Computed values

Q: What does LAK on r2SCAN geometries give for an In atom (neighbours O at 2.05, 2.09, 2.13 and 2.14 Å; nearest metal Ga at 3.24 Å; 2.21 Å from the defect) at an O vacancy (charge +1; the missing O was bonded to 1 In and 2 Ga; nearest metals Ga at 1.9 Å, In at 2.2 Å, Ga at 2.6 Å, Zn at 3.2 Å and Zn at 3.3 Å) in low-density a-InGaZnO4 (ρ = 4.75 g/cm³) (remark: not checked against measurements; a learned potential made the glass; the isotropic part lacks core polarization; this form is never the stable one in HSE06)?
A: The isotropic hyperfine parameter a for In-115 is 894 MHz, the principal ¹¹⁵In hyperfine coupling constant of least magnitude is 856 MHz, the ¹¹⁵In hyperfine coupling tensor principal component (intermediate in magnitude) is 858 MHz and the ¹¹⁵In HFCC (largest-magnitude principal component) is 967 MHz.